First-principles data

CuGdO3 in R-3c was studied in HSE06 hybrid DFT, where its calculated band gap E_g equals 2.1 eV.